At the PBEsol (partly with r2SCAN force constants) + T-matrix and Boltzmann transport level, Ru on Si's site in 4H-SiC (P63mc) (4H polytype, hexagonal (h) Si site, neutral, 1e20 defects/cm³) (remark: the same calculation in r2SCAN missed its lab check; from a small supercell, whose images affect the defect strongly) shows an average rate of phonon scattering by defects at 2 THz of 1.1 ns⁻¹, an average rate of phonon scattering by defects at 3 THz of 14 ns⁻¹, an average rate of phonon scattering by defects at 4 THz of 460 ns⁻¹, an average rate of phonon scattering by defects at 6 THz of 76 ns⁻¹, an average rate of phonon scattering by defects at 8 THz of 72 ns⁻¹ and an average rate of phonon scattering by defects at 12 THz of 81 ns⁻¹.